## Si, complex of a hydrogen interstitial and a substitutional antimony impurity, charge 0, atom: Si with 3 Si at 2.34 to 2.35 Å and 1 Sb at 2.56 Å, 2.6 Å from the defect
HSE06 ΔSCF on r²SCAN geometries results
remark: such values missed their lab check; one k-point can split like atoms by about 0.3 eV; the frozen core may make Si's shifts 10 to 20% too large
ΔBE(Si 2p) vs. defect-free bulk: 0.15 eV

## α-cristobalite SiO2(101) with 2.4 OSiMe3 and 2.4 OH per nm², reaction O-H* + HfCl4 → O-HfCl3* + HCl (first ligand exchange), 1.63 nm² surface cell
r²SCAN+rVV10 results
remark: not checked against measurements
adsorption energy prior to reaction, negative for binding: -0.97 eV
net reaction energy including product desorption, from separated reactants to separated products: -0.13 eV
ΔE_rxn from the separated reactants to the adsorbed products, prior to desorption: -0.58 eV
ΔE_des of the gaseous product: 0.45 eV

## third transition state in the aqueous cleavage of the Al-O bond of [Al(OH)3-OSi(OH)3]⁻ (a cluster model of a silicate of Al) by HF2⁻, 3 further explicit waters, etchant at 1 mol/L, a path on which the metal first binds the new group; at this point: Al-O breaks
ωB97M-V/SMD//B3LYP-D4 results
remark: continuum solvation is poor at so high a charge
bond order (Wiberg) of the Al–O linkage to the departing fragment: 0.12
partial charge on the central Al from IAO population analysis: 1.55 e
IAO atomic charge on the departing O atom: -1.04 e

## β-Si3N4, complex of a phosphorus atom occupying a silicon lattice site and a carbon atom occupying a nitrogen lattice site, charge +1, spin 1/2, on the N site with 3 Si at a mean 1.73 Å, about Cs symmetry, nucleus: N with 1 P at 1.66 Å and 2 Si at 1.78 Å, 2.77 Å from the atom with the most spin, mean of 2 alike
r²SCAN on HSE06 geometries results
remark: in a test radical the isotropic part was over 25% off the all-electron value
isotropic part of the nitrogen-14 hyperfine tensor: 3.81 MHz
¹⁴N anisotropic hyperfine constant b (A∥ = a + 2b): 1.34 MHz

## gas-phase ion-pair formation e⁻ + InMeBr2 → InBr2⁻ + CH3⁺ + e⁻
CCSD(T)//ωB97X-D3(BJ) results
remark: not checked against measurements
thermochemical reaction threshold ΔE(0 K): 9.06 eV

## perovskite-structured SrTiO3, (110) film clamped to the lattice of SrIrO3, space group Cc, pseudocubic axes a ≤ b, single domain at 0 K and fixed strain
r²SCAN+rVV10 with PBEsol's Born charges and ε∞ results
remark: this method missed its lab check; seems to include a switch that may be irreversible; the cell is polar, so this may be a frozen ferroelectric's response; its symmetry isn't settled; r2SCAN+rVV10 missed a lab check of how strain shifts anatase's soft mode; omits the quantum motion that keeps real SrTiO3 non-polar
polarisation response to a 1 MV/cm field normal to the film, in the more polarisable sense: 32.12 μC/cm²
ESD (1 MV/cm, field normal to film, softer sense): 5.30 J/cm³

## OH/H-terminated AlN(10-10) (one OH per surface Al, one H per surface N), etch step *Al + *OH + HF(g) → *Al-F + H2O(g) (HF turning OH into H2O), 0.93 nm² surface cell
RPBE//r²SCAN+rVV10 results
remark: not checked against measurements; the surface is metastable, as it has a lower form
E_act (adsorbed reactants → TS): 0.51 eV
transition-state energy relative to the separated reactants: 0.09 eV
ΔE‡_rev (adsorbed products → TS): 0.30 eV
overall reaction barrier, taken as the greatest climb from any state to a later one on the energy profile including desorption: 0.51 eV

## Si vacancy near the SiO2/Si0.75Ge0.25(001) interface (Si0.75Ge0.25 strained to Si), 2.0 Å deep in Si0.75Ge0.25, measured from interface 2, 4-fold coordinated by Si
HSE06 hybrid DFT results
remark: one site in one model; the carrier is trapped on other atoms nearby; this method missed its lab check
Fermi contact coupling of 29Si at the atom carrying the most spin, charge state +1: -246.2 MHz

## atomic H adsorbed on bare cubic TaN(100), distorted, coverage of 0.65 × 10¹⁴ cm⁻²
vdW-DF2 results
remark: distant slab atoms move, so it may depend on the cell's size; the thin slab distorts; the surface is metastable, as it has a lower form
shortest H(adsorbate)-Ta(surface) bond length: 1.79 Å

## gas-phase reaction H2O + Si(OCH3)(OSiH3)3 → CH3OH + Si(OH)(OSiH3)3, second reactant: a molecular model of a methoxy group; surface modeled: silica
r²SCAN-D4//ωB97X-D3(BJ) results
remark: not checked against measurements
heat of reaction ΔH at 298 K: 4.7 kJ/mol

## Cu2O (Pn-3m), hydrogen interstitial, charge +1, atom: Cu with 2 O at 1.88 to 1.93 Å and 5 Cu at 2.40 to 2.50 Å, part of the defect
r2SCAN meta-GGA results
Cu Bader charge q (ground state): 0.45 e
shift in the QTAIM atomic charge of Cu from its value in the defect-free crystal: -0.10 e

## the gas-phase reaction BiH2(nPr) → BiH2 + nPr
a collision-limit estimate on CCSD(T)//PBE0-D3(BJ) results
remark: not checked against measurements
maximum possible log10 k∞ at 200 °C, k∞ in s⁻¹: -2.8
maximum possible log10 k∞ at 300 °C, k∞ in s⁻¹: 0.9
maximum possible log10 k∞ at 400 °C, k∞ in s⁻¹: 3.6

## amorphous Al2O3 film surface with an areal OH density of 7.2/nm², reaction O-H* + GaMe3 → O-GaMe2* + CH4 (GaMe3 = trimethylgallium), 1.11 nm² supercell
ωB97M-V//r²SCAN+rVV10 results
remark: not checked against measurements; one patch of a glass that a learned potential made; the slab has a lower form
energy change of reaction from isolated reactants to adsorbed products: -2.52 eV
net reaction energy with reactants and products at infinite separation: -2.32 eV
gaseous product desorption energy: 0.20 eV

## the gas-phase reaction Al(CH3CH(CH2)CH3)Br2 → Al(CH3)Br2 + CH3CHCH2
optB88-vdW//PBE0-D3(BJ) results
remark: the same calculation in ωB97M-V missed its lab check on main-group barriers
transition-state enthalpy relative to reactants at 298 K, one step: 133.3 kJ/mol

## ligand-exchange equilibrium [Ge(OH)4] + C3H6O3 ⇌ [Ge(C3H4O3)(OH)2(H2O)] + H2O in water, ligand, in any protonation state: L-lactate
ωB97M-V/C-PCM//B3LYP-D4 with no outer waters results
remark: not checked against measurements, and ωB97M-V/SMD's mean absolute error on binding constants is 8.1 log units
log K_eq at 25 °C: -0.9

## amorphous 1:3:6 indium-gallium-zinc oxide, O atom (bonded to 1 Ga and 3 Zn; 3.54 Å from the defect) at an O vacancy holding one H (charge -1; as H on metal; the missing O was bonded to 1 In and 2 Zn; nearest metals Zn at 1.8 Å, In at 2.1 Å, Zn at 2.8 Å, Zn at 2.8 Å and Zn at 3.0 Å)
HSE06 on r²SCAN geometries results
remark: such values missed their lab check; a learned potential made the glass; it may ionize in a larger cell; metals trap two of the electrons, and in HSE06 such forms are almost never as stable as charge +1
¹⁷O NMR quadrupolar coupling parameter C_Q: 2.54 MHz